First-principles data

crystal & symmetry & case & theory & remark & result \\
\hline
manganese tetraboride & Pnnm, No. 58 & - & HSE06 & - & average DOS within approximately ±0.2 eV of the Fermi level 0.055 states/eV per atom; electron spin polarization in an energy window around E_F -21.06 %; maximum site-projected spin moment 0.795 μ_B \\
La2Y2Zr3O12 & R-3 & - & HISS+SOC & - & computed widest DOS gap near the Fermi level E_F 6.625 eV; computed highest occupied to lowest unoccupied eigenvalue gap 6.625 eV \\
As2 Cu1 Dy1(100) surface & P4/nmm, No. 129 & 3.9 Å thick & PBEsol & - & electron spin polarization in an energy window around E_F -79.72 %; maximum site-projected spin moment 4.537 μ_B \\
La1 Pd1 Si1(11-20) surface & P63/mmc, No. 194 & 8.4 Å thick & HSE06 & - & average DOS within approximately ±0.2 eV of the Fermi level 0.759 states/eV per atom \\
FePdNi & P-6m2 & - & r²SCAN+rVV10 & - & computed band gap E_g 0.00 eV \\
C4 Nb1 Ta1 Ti2 & R-3m, No. 166 & neutral vacant Ti site, 32-atom simulation cell, with respect to the elemental phases & PET-MAD-S 1.6 (machine-learned potential) & - & defect formation enthalpy ΔH_f 6.84 eV \\
Br4 I2 Pd1 Rb2 & I4/mmm, No. 139 & Se substitutional on Br, 1 in every 16 substituted & r2SCAN & doubtful & substitution energy 1.33 eV \\
Au1 Mg2 Sr1 & Cmcm, No. 63 & - & PBEsol & - & average DOS within approximately ±0.2 eV of the Fermi level 0.547 states/eV per atom; arithmetic mean of the Voigt and Reuss shear moduli 20.46 GPa; modulus of elasticity (Hill average) 52.33 GPa; ν_VRH 0.279; longitudinal wave speed c_L in a polycrystal 3.501 km s⁻¹; isotropic aggregate V_S 1.940 km s⁻¹ \\
Ge11 Sn1 & P31m, No. 157 & Si substitutional on Ge (site 3 of 5), 1 in every 66 substituted & r²SCAN+rVV10+SOC & doubtful: it includes the strain energy of another functional's geometry & substitution energy 0.10 eV \\
Ag1 Mg3 Y3 Zn2(10-10) surface & P-62m, No. 189 & 6.5 Å thick & SevenNet-l3i5 (machine-learned potential) & - & surface energy γ 0.75 J/m² \\
Zr3MoZn2 & Cmmm & - & N12 & - & computed band gap E_g 0.00 eV \\
Al1 Ga1 Hf4 N2 & P-6m2, No. 187 & neutral Ga-on-Al antisite defect, 32-atom simulation cell, with respect to the elemental phases & PBEsol & - & defect formation enthalpy ΔH_f -0.19 eV \\
In1 S2 Te1(11-20) surface & R-3m, No. 166 & 5.7 Å thick & r2SCAN & - & computed band gap E_g 0.00 eV \\
Al5 Ga3 Rh8 & P1, No. 1 & - & r2SCAN & - & volumetric mass density 8.761 g cm⁻³; average nearest-neighbor distance ⟨d_NN⟩ 2.509 Å; lattice parameter a 6.781 Å; b 6.787 Å; c lattice constant 6.791 Å; mean interatomic distance between aluminum and its 13 nearest neighbouring atoms 2.754 Å \\
SrCu2SiS4 & I-42m & (100) surface, 12.3 Å film & PBEsol & - & surface energy γ 0.40 J/m² \\
Al2 As5 Ga3(100) surface & I-4m2, No. 119 & 4.0 Å thick & HSE06 & - & ionisation energy 5.88 eV \\
Ga3 Ni4 Si1 Y2 & P-4m2, No. 115 & neutral vacant Ni site (site 2 of 3), 30-atom simulation cell, with respect to the elemental phases & HSE06 & doubtful: it includes the strain energy of another functional's geometry & defect formation enthalpy ΔH_f 0.90 eV \\
Cu2 Mg1 Pd1 Sc4(11-20) surface & R-3m, No. 166 & 11.7 Å thick & HSE06 & - & computed band gap E_g 0.00 eV \\
ErIr2Si2 & I4/mmm & neutral Er vacancy, 25-atom cell & HSE06 & doubtful & average DOS within approximately ±0.4 eV of the Fermi level 0.259 states/eV per atom \\
Ga1 In5 S3 Se3 & P1, No. 1 & neutral Se-on-S antisite defect (site 3 of 3), 36-atom simulation cell, with respect to the elemental phases & r2SCAN & doubtful: it includes the strain energy of another functional's geometry & defect formation enthalpy ΔH_f 0.07 eV \\
Mg3 Pb5 S7 Se1 & Cm, No. 8 & neutral vacant S site (site 5 of 7), 48-atom simulation cell, with respect to the elemental phases & r2SCAN & - & defect formation enthalpy ΔH_f 3.94 eV \\
tricalcium silicate & P63mc, No. 186 & - & DSH & - & computed widest DOS gap near the Fermi level E_F 6.206 eV; computed highest occupied to lowest unoccupied eigenvalue gap 6.206 eV \\
PtSbSe & P213 & (001) surface, 6.3 Å film & PBEsol & - & average DOS within approximately ±0.2 eV of the Fermi level 0.720 states/eV per atom \\
Cu2 Hg1 Se4 Sn1 & Pmn21, No. 31 & Bi substitutional on Sn, 1 in every 4 substituted & r2SCAN & - & computed highest occupied to lowest unoccupied eigenvalue gap 0.000 eV \\
enargite-type copper selenophosphate & - & Fe substitutional on Cu (site 2 of 2), 1 in every 12 substituted & r2SCAN & - & lattice parameter a 7.700 Å; b 6.690 Å; c lattice constant 6.381 Å; average of the 4 shortest interatomic distances from the doping site 2.390 Å; relative change in volume per atom 0.708 % \\
Ca1 Sn2 Te3(10-10) surface & P-3m1, No. 164 & 3.9 Å thick & r²SCAN+rVV10 & - & ionisation energy 4.87 eV \\
orthorhombic lanthanum scandate & - & Se substitutional on O (4-fold site), 1 in every 24 substituted & r2SCAN & - & substitution energy 5.14 eV \\
KCaAs & P4/nmm & - & TASK & - & electron band mass 1.01 m_e \\
Nb8 Sn1 & I4/mmm, No. 139 & - & PET-OMat-S (machine-learned potential) & - & elastic stiffness constant C44 33.40 GPa; ν_VRH 0.409; longitudinal wave speed c_L in a polycrystal 4.808 km s⁻¹; isotropic aggregate V_S 1.887 km s⁻¹; elastic-constant Debye temperature T_D 239.8 K \\
Ca3InGa & - & (001) film, about 8 Å thick ({110} on the underlying tetragonal axes), with Ba for the outermost Ca & HSE06 & - & computed band gap E_g 0.00 eV \\
Al4 Co6 Ir4 Ni1 Pt1 & Fmmm, No. 69 & - & PBEsol & - & magnetic moment per atom 0.59 μB per atom \\
Au1 Ir1 Sr4(101) surface & P4/mmm, No. 123 & 16.9 Å thick & LDA & - & average DOS within approximately ±0.2 eV of the Fermi level 0.394 states/eV per atom \\